Simulation summary

compound & symmetry & theory & computed energy band gap [eV] \\
\hline
BCd$_{3}$NO$_{3}$ & R3m & DFT-HSE06 & 1.42 \\